Calculated properties

Formula, Case, Method, Remark, Net Mo growth per cycle (300 °C) [atoms/nm²], Net Si growth per cycle (300 °C) [atoms/nm²], Net Mo growth per cycle (400 °C) [atoms/nm²], Net Si growth per cycle (400 °C) [atoms/nm²]
MoF5/SiCl4/H2 thermal ALD of MoSi2 (dosed in that order) on Si-terminated t-MoSi2(112) (t = tetragonal), "doses: 10 Pa for 2 s then 100 Pa for 10 s then 100 Pa for 10 s, with 5 s purges", a mean-field microkinetic model on r2SCAN+rVV10//rev-vdW-DF2 (worse than guessing on published processes), "this model missed its lab check; growth from the precursor alone may be false; saturation is unsure, as dense layers rebuild the surface; no growth of MoSi2; that may be false, as this functional puts deposition too far uphill; not yet steady; a gap in growth may be false, as a full layer can jam in the model", 0.00, -0.0081, 0.00, -0.027